Calculated properties

compound & case & functional & remark & result \\
\hline
the reaction Al(CH3CH(CH2)CH3)3* → Al(CH3CH(CH2)CH3)2* + CH3CH(CH2)CH3* on Al-terminated Al3Ti(110) & - & r2SCAN+rVV10//rev-vdW-DF2 & this method puts whole depositions too far uphill & ΔE$_r$ (each adsorbed species calculated separately) -0.34 eV \\
fragmentation of surface-bound Ir(acac)(CO) into Ir(CO) and acac adsorbates on iridium (211) & acac: acetylacetonate & r2SCAN+rVV10//rev-vdW-DF2 & this method puts whole depositions too far uphill & ΔE$_r$ (each adsorbed species calculated separately) -0.47 eV \\
MoOBr$_3$* dissociation to MoBr$_3$* + O* at the (321) surface of molybdenum & - & r2SCAN+rVV10//rev-vdW-DF2 & this method puts whole depositions too far uphill & ΔE$_r$ (each adsorbed species calculated separately) 0.58 eV \\
amorphous HfO$_2$ with 6.7 OH/nm² & reaction O-H* + HfCp(OMe)3 → O-Hf(OMe)3* + CpH (HfCp(OMe)3 = (cyclopentadienyl)trimethoxohafnium) at a full inhibitor layer of bis(dimethylamino)dimethylsilane (bound by SiMe2(NMe2)2 + H* → SiC4H12N* + C2H7N; 1.7 per nm²), less one molecule per cell,, 1.19 nm² cell & optB88-vdW//r2SCAN+rVV10 & not checked against measurements; one patch of a glass that a learned potential made & reaction energy to the adsorbed products, relative to the separated reactants -1.59 eV; E(separated products) − E(separated reactants) -0.84 eV \\
amorphous WO$_3$ with an OH density of 4.1 nm⁻², as a model of native W oxide & reaction O-H* + MoO2Cl2 → O-MoO2Cl* + HCl at a full inhibitor layer of acetic acid (bound by AcOH + OH* → C2H3O2* + H2O; 3.4 per nm²), less one molecule per cell,, 1.46 nm² cell & optB88-vdW//r2SCAN+rVV10 & not checked against measurements; a structure isn't fully relaxed; one patch of a glass that a learned potential made & E(separated products) − E(separated reactants) 0.00 eV \\
α-cristobalite SiO$_2$(101) with single silanols (one OH per surface Si) at 4.9 per nm² & reaction O-SiMe2(NMe2)* + OH → O-SiMe2(NMeCH2)* + H2O (hydrogen abstraction by a radical; following O-H* + SiMe2(NMe2)2 → O-SiMe2(NMe2)* + HNMe2; the grafted Si is bonded to one O of the surface), 1.63 nm² cell & RPBE//r2SCAN+rVV10 & not checked against measurements & E(separated products) − E(separated reactants) -1.15 eV; energy of the adsorbed products relative to the separated reactants, before desorption -1.29 eV; desorption energy of the gaseous product 0.13 eV \\
reaction Mo((CH3)3CN)(N(CH3)2)* → Mo((CH3)3CN)* + N(CH3)2* on Si-terminated tetragonal MoSi2(112) & - & optB88-vdW//rev-vdW-DF2 & this method puts whole depositions too far uphill & ΔE$_r$ (each adsorbed species calculated separately) 0.13 eV \\
reaction HMe-amd* → Me-amd* + H* on Ru/Si-terminated CsCl-type RuSi(110) & HMe-amd: N,N'-dimethylacetamidine, Me-amd: N,N'-dimethylacetamidinate & r2SCAN+rVV10//rev-vdW-DF2 & not checked against measurements & ΔE$_r$ (each adsorbed species calculated separately) -0.33 eV \\
Si(100)-(2×1) with two H per dimer, one on each dimer atom & reaction Si-H* + MoOCl4 → Si-Cl* + MoHOCl3, 1.18 nm² cell & HSE06-D3(BJ)//r2SCAN+rVV10 & not checked against measurements & reaction energy to the adsorbed products, relative to the separated reactants -0.88 eV; E(separated products) − E(separated reactants) -0.41 eV; desorption energy of the gaseous by-product 0.46 eV \\
amorphous Si3N4 with 4.3 NH2 and 4.3 NH per nm² & reaction CF3COOH → O2CCF3* + H* (opening one of the surface's Si-N bonds), 1.16 nm² cell & ωB97M-V//r2SCAN+rVV10 & not checked against measurements; its edge-sharing tetrahedra may be unusually reactive; one patch of a glass that a learned potential made; the slab has a lower form & reaction energy to the adsorbed products, relative to the separated reactants -1.49 eV \\
*SiH$_2$Cl → *SiH$_2$ + *Cl on Mo$_3$Si(110) (Si-terminated) & - & r2SCAN+rVV10//rev-vdW-DF2 & not checked against measurements & ΔE$_r$ (each adsorbed species calculated separately) -0.10 eV \\
the reaction cyclo[C(C)CCC(CC)CHCH]* → cyclo[C(C)CCC(C)CHCH]* + C* on Ru(10-15) & - & r2SCAN+rVV10//rev-vdW-DF2 & not checked against measurements & ΔE$_r$ (each adsorbed species calculated separately) 0.05 eV \\
reaction Ti(N(CH3)2)2(NH3)* → Ti(HN(CH3)2)(N(CH3)2)(NH2)* on N/Ti-terminated TiN(100) & - & rev-vdW-DF2 & this method puts whole depositions too far uphill & ΔE$_r$ (each adsorbed species calculated separately) -0.05 eV \\
elementary step AlH(CH3)2F* + RuF4* → Al(CH3)2F* + RuHF4* on Al-terminated RuAl(100) & - & rev-vdW-DF2 & this method puts whole depositions too far uphill & ΔE$_r$ (each adsorbed species calculated separately) 0.56 eV \\
amorphous Al$_2$O$_3$ with 7.2 OH/nm² & reaction Mo(PhEt)2 → Mo(PhEt)* + PhEt (Mo(PhEt)2 = bis(ethylbenzene)molybdenum), 2.22 nm² cell & rev-vdW-DF2//r2SCAN+rVV10 & not checked against measurements; one patch of a glass that a learned potential made; other bonds change too; the slab has a lower form & reaction energy to the adsorbed products, relative to the separated reactants 0.92 eV; E(separated products) − E(separated reactants) 1.48 eV; desorption energy of the gaseous by-product 0.56 eV \\
clean Ge(001) 2×1 & reaction Sb (adatom) + Ge (top layer) → Sb (top layer) + Ge (adatom) (an adatom's exchange into the top layer), 2.56 nm² cell & RPBE//r2SCAN+rVV10 & not checked against measurements & reaction energy ΔE -0.31 eV \\